First-principles data

* TiCpN adsorbed on N/Ti-terminated TiN(100): rev-vdW-DF2 minimum adsorbate–surface Ti–N distance 2.01 Å, shortest Ti-Ti bond length at the adsorbate/surface interface 2.76 Å, minimum adsorbate–surface N–Ti distance 1.82 Å, longest Ti–C bond in the adsorbed species 2.45 Å, r_max(C–C), adsorbate-internal bonds 1.43 Å, d_Ti–N of the adsorbed species 1.79 Å